Sn₃GeSi₂N₈ [Pm], at 6 GPa
functional: DFT (r2SCAN)
remark: doubtful: the cell may not be fully relaxed
lattice constant a: 7.955 Å
lattice constant c: 8.253 Å
density: 5.488 g/cm³
shortest distance from Si to its first shell of neighbours: 1.702 Å
change in volume: -4.291 %

Co-Cu compound Co₉Cu₅ [P3m1]
functional: DFT-PBEsol
lattice constant a: 2.466 Å
lattice constant c: 28.50 Å
density: 9.383 g/cm³
mean distance to the nearest neighbour: 2.434 Å
shortest distance from Cu to its first shell of neighbours: 2.466 Å
longest distance from Cu to its first shell of neighbours: 2.534 Å

ZrSe2 [P42/nmc]
functional: PBE+D3(BJ)
lattice constant a: 4.604 Å
lattice constant c: 6.629 Å
density: 5.890 g/cm³
mean distance to the nearest neighbour: 2.679 Å
shortest distance from Zr to another atom: 2.679 Å
observed: ZrSe2 (hexagonal, P-3m1): density = 5.48 g/cm³

Bi₂AlFeO₆ (bismuth aluminum iron oxide) [R3]
functional: DFT-PBEsol
remark: not the ground state
lattice constant a: 5.474 Å
lattice constant c: 13.56 Å
density: 8.451 g/cm³
mean distance to the nearest neighbour: 1.996 Å
shortest distance from Bi to its first shell of neighbours: 2.307 Å
longest distance from Bi to its first shell of neighbours: 2.458 Å

Ni-Pd compound NiPd [P3̄m1], -2.25% uniaxial strain along [1-100]
functional: DFT-PBE
lattice constant a: 2.656 Å
lattice constant c: 8.560 Å
density: 10.31 g/cm³
mean distance to the nearest neighbour: 2.534 Å
shortest distance from Pd to its first shell of neighbours: 2.636 Å
longest distance from Pd to its first shell of neighbours: 2.870 Å

ZrVTa₂Ti₂C₆ [P3m1], -3% biaxial strain in the (0001) plane
functional: DFT-PBEsol
lattice constant a: 3.014 Å
lattice constant c: 15.43 Å
density: 9.195 g/cm³
mean distance to the nearest neighbour: 2.142 Å
shortest distance from Ti to its first shell of neighbours: 2.116 Å
longest distance from Ti to its first shell of neighbours: 2.162 Å

Na3SbO4 [P-43n], +1% biaxial strain in the (111) plane
functional: DFT (r2SCAN)
lattice constant a: 6.205 Å
density: 3.543 g/cm³
mean distance to the nearest neighbour: 2.057 Å
shortest distance from Sb to its first shell of neighbours: 1.892 Å
longest distance from Sb to its first shell of neighbours: 1.893 Å

Ru-Ni-Al compound RuNiAl₄ [I4/mmm], -0.5% biaxial strain in the (001) plane
functional: DFT-PBEsol
lattice constant a: 5.899 Å
lattice constant c: 5.424 Å
density: 4.710 g/cm³
mean distance to the nearest neighbour: 2.488 Å
shortest distance from Ni to its first shell of neighbours: 2.488 Å
longest distance from Ni to its first shell of neighbours: 2.712 Å

theta-tantalum nitride
functional: DFT-PBE
lattice constant a: 2.950 Å
lattice constant c: 2.898 Å
density: 14.83 g/cm³
mean distance to the nearest neighbour: 2.236 Å
observed: a = 2.936, c = 2.885 Å (B_h); TaN (hexagonal, P-62m): density = 14.1 g/cm³ (directly measured, not X-ray density)

NbTiMoN₃ (niobium titanium molybdenum nitride) [Amm2], -1.6% biaxial strain in the (001) plane
functional: DFT (r2SCAN)
lattice constant a: 2.761 Å
lattice constant b: 2.863 Å
lattice constant c: 15.11 Å
density: 7.751 g/cm³
mean distance to the nearest neighbour: 2.158 Å
shortest distance from Nb to its first shell of neighbours: 2.175 Å

Er-Nd-Fe compound ErNdFe₁₇ [R3m]
functional: DFT-PBE
lattice constant a: 8.477 Å
lattice constant c: 12.45 Å

Y₂NBr₃ [Ibam]
functional: DFT (r2SCAN)
lattice constant a: 6.991 Å
lattice constant b: 13.42 Å
lattice constant c: 6.245 Å
density: 4.891 g/cm³
mean distance to the nearest neighbour: 2.584 Å
shortest distance from Y to its first shell of neighbours: 2.257 Å

SnSiO₄ [Pmn2₁]
functional: DFT (r2SCAN)
lattice constant a: 2.958 Å
lattice constant b: 9.071 Å
lattice constant c: 4.423 Å
density: 5.899 g/cm³
mean distance to the nearest neighbour: 1.856 Å

Ag2IBr [P4/nmm]
functional: DFT-PBE
lattice constant a: 4.278 Å
lattice constant c: 11.87 Å
density: 6.458 g/cm³
mean distance to the nearest neighbour: 2.877 Å

Ba₃ZrTi₂O₉ (barium zirconium titanium oxide) [Pmm2], at 4 GPa
functional: DFT (r2SCAN)
lattice constant a: 4.050 Å
lattice constant b: 12.03 Å
lattice constant c: 4.105 Å
density: 6.171 g/cm³
mean distance to the nearest neighbour: 2.117 Å
shortest distance from Zr to its first shell of neighbours: 2.025 Å

MoSi₃C₄ [P3m1]
functional: DFT (r2SCAN)
lattice constant a: 3.098 Å
lattice constant c: 10.59 Å
density: 4.306 g/cm³
mean distance to the nearest neighbour: 1.904 Å

CaCdO2 [P4/mmm], +1.2% biaxial strain in the (001) plane
functional: DFT-PBE
lattice constant a: 3.439 Å
lattice constant c: 4.752 Å
density: 5.451 g/cm³
mean distance to the nearest neighbour: 2.376 Å
shortest distance from O to its first shell of neighbours: 2.376 Å
longest distance from O to its first shell of neighbours: 2.432 Å

MoSeTe, sheet
functional: DFT-PBEsol
lattice constant a: 3.380 Å
mean distance to the nearest neighbour: 2.586 Å
height between the outermost atoms: 3.474 Å

Gd-Pt-Ag-Al compound Gd₆PtAg₁₂Al₄ [Im3̄m]
functional: PBE+U
lattice constant a: 9.939 Å

HgAgBrI [P3m1], at 1.5 GPa
functional: PBE+D3(BJ)
lattice constant a: 4.059 Å
lattice constant c: 23.39 Å
density: 7.691 g/cm³
mean distance to the nearest neighbour: 2.868 Å
shortest distance from Hg to its first shell of neighbours: 2.874 Å
longest distance from Hg to its first shell of neighbours: 3.441 Å

51R-silicon carbide, -1% biaxial strain in the (0001) plane
functional: DFT-PBEsol
lattice constant a: 3.048 Å
lattice constant c: 128.7 Å
density: 3.281 g/cm³
mean distance to the nearest neighbour: 1.871 Å
shortest distance from Si to its first shell of neighbours: 1.870 Å
longest distance from Si to its first shell of neighbours: 1.891 Å
observed: unstrained SiC (51R, R3m): a = 3.08, c = 129 Å, density = 3.218 g/cm³ (300 K)

WMoSe4 [Pmmn], -3% uniaxial strain along [001]
functional: PBE+D3(BJ)
lattice constant a: 3.300 Å
lattice constant b: 12.81 Å
lattice constant c: 5.510 Å
density: 8.490 g/cm³
mean distance to the nearest neighbour: 2.508 Å
shortest distance from W to its first shell of neighbours: 2.508 Å

HfCo₂Si (hafnium cobalt silicide) [P4/mmm], -0.5% uniaxial strain along [110]
functional: DFT-PBEsol
lattice constant a: 2.772 Å
lattice constant c: 6.480 Å
density: 10.82 g/cm³
mean distance to the nearest neighbour: 2.452 Å
shortest distance from Hf to its first shell of neighbours: 2.740 Å
longest distance from Hf to its first shell of neighbours: 2.772 Å

Ga₄TeSe₃ [P3m1]
functional: PBE+D3(BJ)
lattice constant a: 3.859 Å
lattice constant c: 32.15 Å
density: 5.153 g/cm³
mean distance to the nearest neighbour: 2.492 Å
shortest distance from Se to its first shell of neighbours: 2.503 Å
longest distance from Se to its first shell of neighbours: 2.508 Å